Computed values

## WVN2Se2 (P4/mmm), +3% biaxial strain in the (001) plane
PBE+D3(BJ) results
mean atomic volume: 14.7 Å^3/atom

## Ge3Si3N8 (Pm)
PBEsol results
unit-cell edge length a: 7.855 Å
b-axis lattice constant: 3.006 Å
c-axis lattice parameter: 7.858 Å
mass density: 4.261 g/cm³
mean nearest-neighbour (NN) spacing: 1.769 Å
angle β between the conventional lattice vectors a and c: 119.6 deg